DFT results

Calculations on Cd<sub>2</sub>Sn<sub>2</sub>Bi<sub>3</sub>Sb [C2, #5] with BEEF-vdW (remark: doubtful: it includes the strain energy of another functional's geometry) yield a formation energy per atom of 0.1 eV atom⁻¹.

With LDA, we obtain for Mg3CrN4 [Pmn21] (remark: doubtful: it includes the strain energy of another functional's geometry) a formation energy per atom of -1.0 eV atom⁻¹.

Calculations on barium iridium trioxide [C2/c, #15] with MACE-MPA-0 (machine-learned potential) yield a formation energy per atom of -1.7 eV atom⁻¹.

Calculations on Cs2BaCd2S4 [C2/m] with PET-OMAD-S (machine-learned potential) yield a formation energy per atom of -1.2 eV atom⁻¹.

With WC, we obtain for Ta4MoW3N4 [I4mm] (remark: doubtful: it includes the strain energy of another functional's geometry) a formation energy per atom of -1.0 eV atom⁻¹.

Calculations on Ca<sub>5</sub>ZnPb<sub>3</sub> [P6<sub>3</sub>/mcm, #193] with r²SCAN yield a formation energy per atom of -0.6 eV atom⁻¹.

With LAK, we obtain for Pb2HfZr5O14 [Pm] (remark: doubtful: it includes the strain energy of another functional's geometry) a formation energy per atom of -3.4 eV atom⁻¹.

With HSE, we obtain for PtTa2Te6 [C2/m] (remark: doubtful: it includes the strain energy of another functional's geometry) a formation energy per atom of -0.5 eV atom⁻¹.

With GGA-PBEsol, we obtain for Cr<sub>4</sub>BC [Fdd2, #43] a formation energy per atom of -0.2 eV atom⁻¹.

Calculations on NbFeGe [Pnma, #62] with vdW-DF (remark: doubtful: it includes the strain energy of another functional's geometry) yield a formation energy per atom of -0.1 eV atom⁻¹.

With rev-vdW-DF2, we obtain for VW<sub>4</sub>Si<sub>3</sub> [I4/mcm, #140] (remark: doubtful: it includes the strain energy of another functional's geometry) a formation energy per atom of -0.3 eV atom⁻¹.

With r²SCAN, we obtain for Fe3Ni5 [Cmmm] a formation energy per atom of -0.1 eV atom⁻¹.

Calculations on Cd<sub>2</sub>Pb<sub>2</sub>P<sub>3</sub>Sb [C2, #5] with GGA-PBEsol yield a formation energy per atom of 0.1 eV atom⁻¹.

Calculations on Sr<sub>2</sub>RhZn [R3m, #160] with BLYP (remark: doubtful: it includes the strain energy of another functional's geometry) yield a formation energy per atom of -0.5 eV atom⁻¹.

Calculations on a sheet of HfTi2Te6 [P-31m] (1 layer) with HSE06+D3(BJ) (remark: doubtful: it includes the strain energy of another functional's geometry) yield a formation energy per atom of -0.7 eV atom⁻¹.

Calculations on KRuO<sub>3</sub> [R-3m, #166] with r²SCAN yield a formation energy per atom of -1.3 eV atom⁻¹.